Q: What does r²SCAN+rVV10 give for intermetallic Ca3Zn2Ga2 (space group Immm)?
A: The formation energy is -0.42 eV/atom.

Task: estimate the r2SCAN result for NaOs2Si2 (sodium osmium silicide) (space group I4/mmm).
Answer: volume 16.4 Å³/atom

Q: What does r²SCAN+rVV10 give for SrB2C2 (space group P4/mbm)?
A: The volume is 11.8 Å³/atom.

Q: What does PBEsol give for intermetallic BaIn2Pb2 (space group I4/mmm)?
A: The density is 7.91 g/cm³ and the states at Fermi level is 0.39 per eV per atom.

Q: What does r2SCAN give for LiGaTiO4 (lithium gallium titanium oxide) (space group Imma)?
A: The density is 4.50 g/cm³, the energy above competing phases is 60 meV/atom and the cohesive energy is 5.57 eV/atom.

Q: What does r²SCAN+rVV10 give for RbAg2VS4 (rubidium silver vanadium sulfide) (space group Ama2)?
A: The net magnetic moment is 0.00 μB/atom.

Task: estimate the phonons alone in PBEsol, at 300 K result for Sc2MoC2N (space group P63/mmc).
Answer: mean free path of electrons at 300 K 1.2 nm

Task: estimate the r2SCAN result for intermetallic BaSrPt2 (space group P-6m2).
Answer: net magnetic moment 0.00 μB/atom

Task: estimate the derived from strained cells' stresses (r²SCAN+rVV10) result for RbScTe2 (rubidium scandium telluride) (space group R-3m).
Answer: speed of longitudinal sound 3.6 km/s

Q: What does r²SCAN+rVV10 give for Pb2GeS4 (space group C2/c)?
A: The density is 5.27 g/cm³ and the cohesive energy is 3.72 eV/atom.

Q: What does HSE06 give for KSnSb (potassium tin antimonide) (space group P63mc)?
A: The net magnetic moment is 0.00 μB/atom.

Q: What does r2SCAN give for NaLaCd2O4 (sodium lanthanum cadmium oxide) (space group C2/c)?
A: The mean electron effective mass is 0.38 m_e.

Task: estimate the r²SCAN+rVV10 result for LiY2Ir2I2 (space group R-3m).
Answer: formation energy -1.08 eV/atom

Q: What does r²SCAN+rVV10 give for Li7AuN2 (space group Cmmm)?
A: The volume is 12.6 Å³/atom.

Q: What does GW (G0W0 from r²SCAN) give for Sr2Mg3CdAs4 (space group Cm) (start: r²SCAN)?
A: The calculated band gap is 2.14 eV.

Q: What does PBEsol give for the Nb12AlSiSb2 (321) surface (space group Fm-3)?
A: The work function is 3.92 eV.